Computed values

A neutral Ir monovacancy (VIr) in bismuth iridate (space group Fd-3m, no. 227) (Ir-rich limit) was studied in r²SCAN (remark: ends as Bi on Ir's site beside a vacancy of Bi), where its change in total magnetic moment equals 0.0 Bohr magnetons.